Calculated properties

compound & space group & system & functional & remark & result & expt. \\
\hline
scheelite-type W$_2$LaNaO$_8$ & I$\bar{4}$ & uniaxially strained by +1% along [001] & DFT-PBE & - & lattice constant a 5.407 Å; lattice constant c 11.85 Å; density 6.301 g/cm³; mean distance to the nearest neighbour 1.929 Å; shortest distance from Na to its first shell of neighbours 2.574 Å; longest distance from Na to its first shell of neighbours 2.619 Å & - \\
VNb$_2$KO$_7$ & Pmc2$_1$ & - & PBE+U & - & lattice constant a 10.84 Å; lattice constant b 5.216 Å; lattice constant c 5.381 Å & - \\
ordered Hf$_{0.5}$Zr$_{0.5}$Cl$_4$ & P2 & - & PBE+D3(BJ) & - & lattice constant a 6.199 Å; lattice constant b 7.391 Å; lattice constant c 6.324 Å; density 3.349 g/cm³; mean distance to the nearest neighbour 2.389 Å; β of the conventional cell 108.7 ° & - \\
ZnCoO$_2$ & P3m1 & +1.2% isotropic strain within the (0001) plane & DFT-PBEsol & - & lattice constant a 3.225 Å; lattice constant c 15.48 Å; density 5.585 g/cm³; mean distance to the nearest neighbour 1.956 Å; shortest distance from Co to its first shell of neighbours 1.932 Å; longest distance from Co to its first shell of neighbours 1.973 Å & - \\
W$_2$AgLaO$_8$ & C2/m & -3% isotropic strain within the (001) plane & DFT-PBEsol & - & lattice constant a 9.989 Å; lattice constant b 10.80 Å; lattice constant c 7.347 Å; density 7.759 g/cm³; mean distance to the nearest neighbour 1.927 Å; shortest distance from O to its first shell of neighbours 1.779 Å & - \\
ordered W$_{0.5}$Mo$_{0.5}$O$_3$ & P2$_1$ & uniaxially strained by -0.75% along [010] & DFT-PBEsol & - & lattice constant a 3.905 Å; lattice constant b 7.427 Å; lattice constant c 7.588 Å; density 5.671 g/cm³; mean distance to the nearest neighbour 1.770 Å; shortest distance from W to its first shell of neighbours 1.766 Å & - \\
monoclinic La$_{2}$Pd$_{2}$ZnSn & Pc & - & DFT-PBEsol & - & lattice constant a 5.947 Å; lattice constant b 5.868 Å; lattice constant c 8.601 Å; density 8.189 g/cm³; mean distance to the nearest neighbour 2.712 Å; β of the conventional cell 114.3 ° & - \\
Hg & P6/mmm & - & DFT-PBEsol & - & lattice constant a 5.262 Å; density 13.60 g/cm³ & Hg (solid, R-3m): density = 14.19 g/cm³ (frozen solid) \\
ordered AlW$_{0.5}$Mo$_{0.5}$ & C2/m & +2% isotropic strain within the (001) plane & DFT (r2SCAN) & - & lattice constant a 5.543 Å; lattice constant b 8.708 Å; lattice constant c 2.708 Å; density 8.898 g/cm³; mean distance to the nearest neighbour 2.708 Å; shortest distance from W to its first shell of neighbours 2.708 Å & - \\
SnGeSi2O8 & Immm & - & DFT-PBE & - & lattice constant a 5.784 Å; lattice constant b 6.208 Å; lattice constant c 6.380 Å; density 5.444 g/cm³; mean distance to the nearest neighbour 1.840 Å & - \\
LiAgF4 & P21/c & +1.5% uniaxial strain along [100] & DFT-PBEsol & - & lattice constant a 5.453 Å; lattice constant b 7.331 Å; lattice constant c 8.983 Å; density 3.927 g/cm³; mean distance to the nearest neighbour 1.913 Å; shortest distance from Ag to its first shell of neighbours 1.910 Å & - \\
Sn$_2$FeNaO$_6$ & C2/c & -0.8% isotropic strain within the (001) plane & DFT (r2SCAN) & not the ground state & lattice constant a 11.42 Å; lattice constant b 8.913 Å; lattice constant c 5.815 Å; density 4.980 g/cm³; mean distance to the nearest neighbour 2.014 Å; shortest distance from Fe to its first shell of neighbours 2.011 Å & - \\